Calculated properties

SCAN run on Al2MgSe2Te2 in C2 finished: computed E_g^dir = 2.424 eV
PBEsol run on FeNb4Ta3 in P4/mmm, spins alternating (100) planes finished: net spin moment = 0.00 μB/atom